DFT results

Calculations on tetragonal Cs1 Nb1 O4 Rb2 (space group #121) (shear strain of +3% between the [001] and [100] directions) with r2SCAN meta-GGA (remark: doubtful) yield a hole mass (harmonic mean over directions) of 2.985 m_e.
Calculations on tetragonal Li2 Mo1 Te4 (space group #121) (under 2 GPa) with rev-vdW-DF2 yield a volume of 28.6 Å³ per atom.